The etch step (*Si)2(*SiH)Si(OH) + H2O(g) + NH3(g) → (*Si)2Si(OH)2 + *SiH2 + NH3(g) (H2O breaking the Si-Si dimer bond, with NH3 as the proton's relay) on Si(100)-(2×1) slab fully H-capped at the dimers, one H per dimer atom (1.18 nm² supercell) was studied in r2SCAN+rVV10 (remark: not checked against measurements), where its ΔEco-ads of the two molecules prior to reaction (negative means binding) equals -0.96 eV, its net reaction energy including product desorption, relative to the separated reactants equals -1.12 eV, its reaction energy from the separated reactants to the adsorbed products, before desorption equals -1.70 eV and its E_des(product) equals 0.58 eV.
The etch step (*O)2Si(OH)2 + H2O(g) + NH3(g) → (*O)Si(OH)3 + *OH + NH3(g) (H2O breaking the Si-O back bond, with NH3 as the proton's relay; once the site has reacted with 1 H2O) on α-cristobalite SiO₂(101) surface with 4.9 single silanols/nm² (cell area 1.63 nm²) was studied in RPBE//r2SCAN+rVV10 (remark: not checked against measurements), where its pre-reaction coadsorption energy of the two molecules (negative values indicate binding) equals -0.69 eV, its energy of the separated products relative to the separated reactants equals 0.28 eV, its ΔE_rxn (separated reactants → separated products, best site found) equals 0.15 eV and its reaction energy from separated reactants to adsorbed products equals -0.11 eV.
Within HSE06-D3(BJ)//r2SCAN+rVV10 with a ωB97M-V cluster correction, the etch step (*N)2(*NH)Si(OCH3) + HF(g) + H2O(g) → (*N)2SiF(OCH3)···*NH2 + H2O(g) (HF adding across the Si-N back bond (to *NH), with H2O as the proton's relay) on (0001) face of beta-Si₃N₄ carrying 6.0 NH₂ and 6.0 NH groups per square nanometer (cell area 1.50 nm²) (remark: not checked against measurements) is found to have a pre-reaction coadsorption energy of the two molecules (negative values indicate binding) of -1.18 eV, an energy of the separated products relative to the separated reactants of 0.32 eV, a reaction energy from separated reactants to adsorbed products of -0.16 eV and an E_des of the gaseous product of 0.48 eV.